rev-vdW-DF2 predicts that ordered GeS0.5Se0.5 (No. 31) (+1.6% equibiaxial strain in (010)) has an energy difference ΔE with respect to the unstrained lattice of 3.016 meV per atom and a half-trace of the in-plane stress tensor (compression negative) of 1.417 GPa.